SiO2(101) (α-cristobalite, 4.9 single silanols/nm²), reaction O-SiH2(NEt2)* + OH → O-SiH2(NEtCHMe)* + H2O (hydrogen abstraction by a radical; following O-H* + SiH2(NEt2)2 → O-SiH2(NEt2)* + HNEt2; the grafted Si is bonded to one O of the surface), slab area 1.63 nm² per cell by r2SCAN+rVV10 -> change in zero-point energy from isolated reactants to isolated products -0.04 eV
aqueous cleavage, by acid hydrolysis with H3O⁺, of the Zr-O bond of ZrF3-OSi(OH)3 in a cluster model of zirconium silicate, extra explicit H2O: 3, etchant: 1 mol/L, reaction type: hydrolysis by LC-ωPBE-D3(BJ)/SMD//B3LYP-D4 (remark: this method missed its lab check; B3LYP-D4 and ωB97M-V disagree, so the saddle may be misplaced; the metal has fewer neighbors than in many solids, so may react far more easily than its film; the metal may hold too few waters; ωB97M-V's barriers on metals are below measured ones; forms with a further bridge, which can be much lower, were left out) -> Gibbs energy of activation at 25 °C taken as the largest increase from the reactants or any preceding minimum 13.9 kJ/mol, log10 of the pseudo-first-order Eyring rate constant per bond in s⁻¹ at 25 °C and 1 mol/L etchant 10.4
gaseous VMe4, name: tetramethylvanadium by binary-encounter-Bethe (BEB) theory on Hartree-Fock orbitals with an ωB97M-V threshold (remark: not checked against measurements) -> Maxwell-averaged electron ionisation rate coefficient ⟨σv⟩ at Te = 2 eV 3.9e-16 m³/s
IrAl [Pm-3m], Na diffusion via vacancies, on the Ir sublattice, in a pair with one Ir vacancy by RPBE on r2SCAN geometries (remark: not checked against measurements) -> solute–vacancy binding energy (positive = attractive) 0.01 eV
Ru [P63/mmc], Ir on Ru's site by r2SCAN -> q_Bader(Ir) -0.43 e, Ir magnetic moment 0 Bohr magnetons, minimum Ir-Ru distance 2.65 Å
β-silicon nitride [P63/m], Hf_Si-P_Si associate, charge 0, spin 1/2, about C1 symmetry, nucleus: Si with 4 N at 1.66 to 1.74 Å, 3.05 Å from the atom with the most spin by r2SCAN on HSE06 geometries (remark: this charge is never the stable one; the isotropic part lacks core polarization) -> isotropic part of the ²⁹Si hyperfine tensor -42.4 MHz, A_dip(²⁹Si) (A∥ = A_iso + 2A_dip) -2.27 MHz
InGaZnO4 (R3m) with W on 4% of the Ga sites (4.9×10²⁰ cm⁻³), crystal with Ga and Zn in separate layers, periodic array of neutral dopants, at the undoped r2SCAN lattice, site symmetry 3m, no spin-orbit coupling by LAK on r2SCAN geometries (remark: the same calculation in HSE06 missed its lab check; another form is close in energy, and other methods may prefer it) -> m_opt,∥c (undoped host, RBA, matched electron concentration) 0.361 m₀, basal-plane (⊥ c) electron conductivity mass of the pristine host under equivalent rigid-band n-type doping 0.358 m₀
vacant O site near the boundary between a nitrided SiO2 film and the polar faces of the 4H polytype of SiC, 2.3 Å into the amorphous SiO2 from interface 1, the Si face, (0001), of 4H-SiC against nitrided SiO2, total charge +1, reaction: Si-H-Si → Si-Si + H on a nearby anion by HISS + transition-state theory with a kT/h prefactor (remark: one path at one site in one model; a higher saddle may be missing; not checked against measurements) -> base-10 logarithm of the zero-point-corrected forward rate in s⁻¹ at 125 °C -25.0, base-10 logarithm of the zero-point-corrected forward rate in s⁻¹ at 400 °C -9.3
4H-SiC(0001), with one H on each top Si atom, after replacing 12.2 H per nm² by Cl, 0.98 nm² cell by r2SCAN+rVV10 (remark: a rebuilt layer, which a real surface needn't reach; on the hexagonally stacked one of this polytype's two terraces; this method missed its lab check on level shifts) -> vacuum level shift relative to the unmodified surface, referenced to the electrostatic potential deep in the slab 0.68 eV
GaN (0001) slab carrying 0.75 F per top Ga, ligand transfer F* + Hacac → acac* + HF, which hands acac to a top Ga atom (originally bonded to 3 N and 3 F), 1.40 nm^2 surface supercell by rev-vdW-DF2//r2SCAN+rVV10 (remark: not checked against measurements; other bonds change too; the polar slab has an unscreened field) -> reaction energy from the most strongly bound state found to the separated products 1.29 eV
α-aluminum oxide [R-3c], C_O-F_O associate, charge +1, spin 1, about C1 symmetry, nucleus: Al with 5 O at 1.82 to 2.09 Å and 1 C at 2.10 Å, 2.1 Å from the atom with the most spin by PBEsol on HSE06 geometries (remark: the ground state is unsure; the sign means little, as η is near 1) -> ²⁷Al quadrupolar coupling constant -5.00 MHz
reaction Mo(CH2CHCH2)Cp(CO)2* → Mo(CH2CCH2)Cp(CO)2* + H* on Mo(321) precovered with 10.8 O per nm², cell cross-section 1.67 nm^2 by optB88-vdW//rev-vdW-DF2 (remark: the same calculation in rev-vdW-DF2 missed its lab check on clean surfaces' barriers) -> transition-state energy referenced to the vapour-phase reactant 0.26 eV
amorphous In-Ga-Zn oxide (In:Ga:Zn = 2:1:3), O atom (bonded to 2 In, 1 Ga and 1 Zn; 3.60 Å from the defect) at an O vacancy holding two H (charge 0; as two H on metals; the missing O was bonded to 4 In; nearest metals In at 2.2 Å, In at 2.3 Å, In at 2.4 Å, In at 2.8 Å and Zn at 3.0 Å) by r2SCAN (remark: not checked against measurements; a learned potential made the glass; with the core hole its sign may differ) -> initial-state O 1s core-level binding energy shift relative to the O average in the defect-free film -0.13 eV, O 1s BE shift (initial state only, same atom, defective minus pristine) 0.04 eV
reaction Ta(cyclo[CCHCHCHCH])(Cp)* → Ta(Cp)* + cyclo[CCHCHCHCH]* on N-terminated ε-TaN(10-11) by optB88-vdW//rev-vdW-DF2 (remark: the same calculation in rev-vdW-DF2 missed its lab check; an adsorbate's ring lies on the surface, and has nearly left its metal; a much lower path may exist) -> activation barrier relative to the adsorbed reactant 1.57 eV
amorphous In2O3, O atom (neighbours In at 2.09 Å (which has 6 O), In at 2.12 Å (6 O), In at 2.16 Å (6 O), In at 2.26 Å (6 O)), defect-free, quenched sample 6 by r2SCAN ΔSCF (remark: not checked against measurements; a learned potential made the glass) -> EB(O 1s) − ⟨EB(O 1s, defect-free film)⟩ -0.09 eV
tantalum diboride [P6/mmm], migration of the Cl interstitial, (001) in-plane diffusion, highest-lying saddle configuration, chlorine neighboured by 2 B and 2 Ta by r2SCAN (remark: the real crystal is probably full of vacancies, unlike this ideal one; rough, from a coarse k-mesh) -> relaxation volume ΔV_rel 25.2 Å3
adsorbate-free Cu (111) facet, surface Cu atom (bonded to 9 Cu, and to Si of the adsorbate; 0.1 Å above the adsorbate-free surface's top heavy atom) beside the adsorbed product of the step SiH2* → SiH* + H* (earlier: SiH4 dissociates at its bond to H, then the fragment gives H to the face), θ = 1.14 nm⁻² by r2SCAN on r2SCAN+rVV10 geometries (remark: the product may have lower forms) -> net Bader charge of the copper atom in the ground state -0.03 e, Bader charge of Cu with the core hole (hole charge included) 0.48 e
amorphous oxide of In and Ga in the atomic ratio 1:2, O atom (bonded to 3 Ga; 2.92 Å from the defect) at interstitial H (charge +1; as a hydroxyl; nearest metals Ga at 2.6 Å, Ga at 2.6 Å, Ga at 2.7 Å, Ga at 3.1 Å and In at 3.3 Å) by r2SCAN (remark: not checked against measurements; a learned potential made the glass; includes a lasting rearrangement of the glass; without the cell's charged background, about 0.2 eV higher per unit of positive charge; with the core hole its sign may differ) -> initial-state O 1s core-level binding energy shift relative to the O average in the defect-free film 0.08 eV, O 1s BE shift (initial state only, same atom, defective minus pristine) -0.02 eV
interstitial O near the interfaces of HfO2 on an interfacial SiO2 layer on Si(110), in amorphous SiO2, 0.7 Å from interface 1 (SiO2 on the top Si(110) surface), bonded to 2 Si for q = 0 and 2 Si for q = -2 by HSE06 (remark: one site in one model; one charge is only metastable; its rebonding leaves an atom further out short of a bond; the defect moves or rebonds away from this site; its depth differs with its charge; this method missed its lab check) -> Et − Ev (0/-1), Si 4.05 eV, separation of the Si conduction-band bottom from the 0/-1 charge-state transition level, E_CBM − ε -2.92 eV, (0/-1) charge transition level above the a-SiO2 VBM 7.61 eV, CTL (0/-1) depth below the a-SiO2 CBM -0.14 eV, (0/-1) charge transition level above the a-HfO2 VBM 6.90 eV, CTL (0/-1) depth below the a-HfO2 CBM -1.35 eV
m-hafnia, Y_Hf-Cu_i associate, charge -2, atom: Cu with 4 O at 1.94 to 2.47 Å and 5 Hf at 2.55 to 2.82 Å, part of the defect by r2SCAN ΔSCF (remark: such values missed their lab check, which had only other elements) -> Cu 2p XPS chemical shift vs. Cu on the Hf site (q = -3) 2.27 eV, initial-state contribution to the Cu 2p core-level shift relative to substitutional Cu on the Hf site in charge state -3 2.98 eV, core-hole screening contribution to the Cu 2p binding-energy shift with respect to substitutional Cu_Hf with charge -3 -0.71 eV
Pb diffusion along the Σ5 (310)[001] symmetric tilt grain boundary in fcc Rh by r2SCAN (remark: this method missed its lab check; may depend on the cell's width) -> Pb interstitial/interstitialcy migration energy, [1-30] direction 1.45 eV
SiH2Cl2* → SiH2Cl* + Cl* on Mo-precovered, Si-terminated Mo3Si(110) (17.7 Mo/nm²), cell cross-section 1.35 nm^2 by r2SCAN+rVV10//rev-vdW-DF2 (remark: the same calculation in rev-vdW-DF2 missed its lab check on clean surfaces' barriers; a reactant or product has no intact minimum; further bonds break past the saddle) -> transition-state energy referenced to the vapour-phase reactant -1.34 eV
amorphous form of HfOF2, reaction Hf(TMEDA)* + 4 F* → Hf vacancy + HfF4(TMEDA)(g) (TMEDA = tetramethylethylenediamine) at a top Hf atom (originally bonded to 6 F), 1.39 nm^2 surface supercell by ωB97M-V//r2SCAN+rVV10 (remark: not checked against measurements; one site of one small amorphous model) -> E_des(etch product) 3.13 eV
wurtzite ZnO [P63mc], In on Zn's site next to a vacancy of O, net spin 1 μB at charge +2 and 0 μB at charge +1 by DD-r2SCAN + one-dimensional multiphonon theory with HSE06 coupling (remark: one charge is never the lowest (negative U); the pair isn't bound at some charges; other routes probably dominate; such values missed their lab check badly, and real capture can be far faster) -> electron trapping cross-section at 300 K, direct multiphonon mechanism, trap charge +2 before capture 4.1e-18 cm²
diamond cubic silicon, Bi_Si-Te_Si associate, charge 0, spin 1/2, about C3v symmetry, nucleus: Si with 4 Si at 2.35 to 2.36 Å, 3.87 Å from the atom with the most spin, mean of 3 alike by HSE06 (remark: probably depends on the cell's size; the isotropic part lacks core polarization) -> isotropic part of the ²⁹Si hyperfine tensor -7.81 MHz, A_dip(²⁹Si) (A∥ = A_iso + 2A_dip) -0.82 MHz
zinc-blende indium phosphide [F-43m], Cu_In center by DD-RSH-CAM (remark: a charge may not be stable; this method missed its lab check on levels) -> E_ZPL (hole capture, initial charge -2) 1.17 eV, relaxation energy for hole capture in charge state -2 0.18 eV, average phonon energy ⟨ħω⟩ for hole trapping at a defect of charge -2 25 meV, lower limit of the Huang-Rhys parameter for hole capture at q = -2 7.3, ΔEb (classical, nonradiative hole capture, q = -2) 1.33 eV, luminescence band maximum for radiative capture of a hole by the defect with charge -2 0.99 eV
rock-salt magnesium oxide, Li_Mg center, spin magnetic moments of 1 and 0 μB in charge states 0 and -1, respectively by DD-r2SCAN -> acceptor level (0/-1) above Ev 1.43 eV, acceptor level (0/-1) below Ec 7.19 eV [measured: MgO (Fm-3m): defect level above the valence band 0.6 eV (for Li, acceptor on Mg site, hole release energy)]
interstitial In near the a-Al2O3/a-InGa3Zn2O8 interface, 5.7 Å into the amorphous InGa3Zn2O8 from interface 2, bonded to 6 O at charge +3, bonded to 1 In + 3 O at charge +1 by HISS (remark: one site in one model; not converged with the cell's size; the same calculation in HSE06 missed its lab check) -> defect effective U parameter centered on charge state +2 -1.57 eV
MFM capacitor at V = 0 (film: Pca21 ZrO2 (111), both electrodes: Ru (0001)), 6 cation planes thick, hcp Ru strained to fit the film, abrupt single-domain model, polarization counted from cubic fluorite, with 1/2 F added for each outermost cation at its top interface, polarized away from the top interface by TASK on r2SCAN+rVV10 geometries (remark: not checked against measurements) -> change in electron barrier height at the top interface relative to the stoichiometric interface 0.00 eV
hydroxylated monoclinic ZrO2(-111) surface (4.5 bridging OH/nm²), S atom (bonded to H and C, and to Zr of the surface; donating an H bond to O) of intact adsorbed HexSH, θ = 0.75 nm⁻² by PBEsol ΔSCF on r2SCAN+rVV10 geometries (remark: its lab check passed, but had no case like this; at best metastable, as a reacted form is lower) -> S 2p3/2 core-level binding energy (CLBE, from the surface's pre-adsorption vacuum level, aligned to one measured peak) 168.25 eV
adsorbed CoH(PF3)4 reacting with adsorbed H to give adsorbed Co(PF3)4 plus adsorbed H2 on the Si-terminated (111) surface of CoSi2 precovered with 8.1 H per nm², cell cross-section 1.49 nm^2 by rev-vdW-DF2 (remark: the layer has a lower arrangement that the search missed; further bonds break past the saddle) -> length of the breaking Co-H bond in the transition state 2.52 Å, hydrogen–hydrogen distance in the transition state (bond being made) 0.78 Å, imaginary frequency of the transition state (magnitude, rigid slab) 14 cm-1, net adsorbate charge at the transition state from Bader analysis -0.68 e, zero-point energy correction to the forward activation energy -0.06 eV
homogeneous gas-phase protolytic reaction between Al(NH2)2F and NH3 producing Al(NH2)3 and HF by ωB97X-D3(BJ) -> length of the newly formed Al–N bond in the first product 1.77 Å, MBO of the newly formed Al–N bond in product 1 1.17, partial atomic charge (Hirshfeld) on Al in product 1 0.60 e, d(H–F) of the new bond in the second product 0.93 Å, BO_Mayer(H–F) of the new bond in product 2 0.97